{"formula": "shorted capacitor of wurtzite Al0.67Sc0.33N (0001) on W(110) and under Al(111)", "case": "8 cation planes thick, ordered alloy with zigzag chains of the rarer cation, bcc W and fcc Al strained to fit the film, abrupt single-domain model, polarized toward the top interface, at the interface that the polarization points toward", "xc": "r2SCAN+rVV10", "remark": "not checked against measurements", "Al–Al contact density across the film/electrode interface [per nm²]": 3.6, "shortest Al(film)–Al(electrode) distance [Å]": 2.73, "d_avg for Al_film–Al_electrode contacts [Å]": 2.74, "Sc(film)–Al(electrode) contacts per unit interface area [per nm²]": 10.9, "shortest Sc(film)–Al(electrode) distance [Å]": 3.09, "average contact length d_avg from scandium in the film to aluminum in the electrode [Å]": 3.12}